formula; symmetry; case; method; remark; result
ordered PtSe0.5Te1.5; Pm; -; DFT (r2SCAN); -; density of states within about 0.2 eV of the Fermi level 0.302 states/eV per atom
ZnMnO2; P4mm; -; DFT-PBEsol; -; "density of states within about 0.2 eV of the Fermi level 0.243 states/eV per atom; mean Fermi velocity 4.875 10⁵ m/s; spin polarisation near the Fermi level 18.91 %; largest spin moment on one atom 3.441 μB"
BSb3As4; Amm2; -; DFT (LDA); -; density of states within about 0.2 eV of the Fermi level 0.329 states/eV per atom
rhombohedral Sb; -; uniaxial strain ∥ [0001]: +2.4%; DFT-PBEsol; doubtful: the k-mesh, or the interpolation on it, may be too coarse; density of states within about 0.2 eV of the Fermi level 0.086 states/eV per atom
δ-WN; -; +3% (0001) biaxial strain; DFT-PBE; -; "density of states within about 0.2 eV of the Fermi level 0.533 states/eV per atom; mean Fermi velocity 6.651 10⁵ m/s; energy relative to the unstrained cell 33.15 meV/atom; mean in-plane stress, positive in tension 16.17 GPa"
Cu2Mn2AsSb; P4mm; uniaxial strain ∥ [001]: +2.4%; DFT (r2SCAN); not the ground state; "density of states within about 0.2 eV of the Fermi level 0.431 states/eV per atom; spin polarisation near the Fermi level -27.48 %; largest spin moment on one atom 3.947 μB"
TiNbN2; P4/mmm; -; DFT-PBE; -; "density of states within about 0.2 eV of the Fermi level 0.476 states/eV per atom; mean Fermi velocity 7.688 10⁵ m/s"
AuAlTeSe; P4/nmm; -1.5% (001) biaxial strain, out-of-plane dimension fixed; DFT (LDA); -; density of states within about 0.2 eV of the Fermi level 0.235 states/eV per atom
Heusler TiNi2Ga; Fm-3m; lattice fixed to that of TiNi2Al; vdW-DF-C09; -; "density of states within about 0.2 eV of the Fermi level 0.836 states/eV per atom; mean Fermi velocity 2.886 10⁵ m/s; largest spin moment on one atom 0.000 μB"
Ge8SiC; Imm2; shear strain of +3.38% between the [100] and [010] directions; DFT-PBE; doubtful; density of states within about 0.2 eV of the Fermi level 0.108 states/eV per atom
LiFeNb2O6; Pmm2; at a pressure of 8 GPa; WC; -; "density of states within about 0.2 eV of the Fermi level 0.395 states/eV per atom; spin polarisation near the Fermi level -82.75 %; largest spin moment on one atom 3.324 μB"
MgSnGe2Sb4; Cm; under uniaxial strain of +3% in the [010] direction, other dimensions fixed; SCAN; -; density of states within about 0.2 eV of the Fermi level 0.379 states/eV per atom
NaSb; P4/mmm; -; DFT-PBEsol; -; "density of states within about 0.2 eV of the Fermi level 0.304 states/eV per atom; mean Fermi velocity 11.77 10⁵ m/s"
TaMoSSe3; P3m1; -; DFT (LDA); -; density of states within about 0.2 eV of the Fermi level 0.443 states/eV per atom
TiVGe2Si2; C2; +2.4% shear strain between [010] and [100]; DFT (LDA); -; density of states within about 0.2 eV of the Fermi level 0.362 states/eV per atom
Nb2WMo; Pmm2; at 16 GPa; DFT (r2SCAN); -; density of states within about 0.2 eV of the Fermi level 0.541 states/eV per atom